Calculations on Si$_2$GeC [P-4m2] with r2SCAN yield a density of states within about 0.4 eV of the Fermi level of 0.155 states/eV per atom.